First-principles data

Calculations on an antipolar o-ZrO2 (201) film (Pbca, freestanding, 3 cation layers thick) (indexed on a 10.1 × 5.3 × 5.1 Å cell, bare) with r2SCAN+rVV10 (remark: not checked against measurements; the film left that phase as it relaxed, and what it became depends on the search; the k-mesh can miss a band edge) yield an ionisation energy (mean of both faces) of 6.83 eV, an electron affinity (mean of both faces) of 2.58 eV and a calculated band gap (counting any surface states) of 4.25 eV. Calculations on an unsupported 8-cation-layer Hf0.5Zr0.5O2 (010) slab cleaved from the monoclinic P21/c phase (Hf and Zr in alternate planes, bare) with one-shot HSE06 on r2SCAN+rVV10 orbitals and geometries (remark: this method missed its lab check; the k-mesh can miss a band edge) yield an ionisation energy (from the bulk band edge, face with the higher vacuum level) of 8.90 eV and an ionisation energy (from the bulk band edge, face with the lower vacuum level) of 8.87 eV. Calculations on an isolated slab with 8 metal-atom layers built from bulk ferroelectric Pca21 HfO2 in the (011) orientation (polar axis c, with 5 H2O taken up on each face per 37 Å² cell) with one-shot HSE06 on r2SCAN+rVV10 orbitals and geometries (remark: not checked against measurements; some molecules are loosely bound and turn easily; sensitive to the arrangement of H; the k-mesh can miss a band edge) yield an ionisation energy (polarization's positive face) of 4.89 eV, an ionisation energy (polarization's negative face) of 7.38 eV, an electron affinity (polarization's positive face) of 0.56 eV, an electron affinity (polarization's negative face) of 3.06 eV and a calculated band gap (counting any surface states) of 4.32 eV.